* clean Ge(111)-2x2, adatom model, reaction AsH3(g) → AsH2* + H* (dissociative adsorption; AsH2 goes to the Ge adatom and H to the Ge rest atom) at an adatom and the nearest rest atom (bare Ge and bare Ge), 1.66 nm² cell: r2SCAN+rVV10 As–Ge distance for the bond formed in the reaction, in the product 2.47 angstrom, H–Ge distance for the bond formed in the reaction, in the product 1.54 angstrom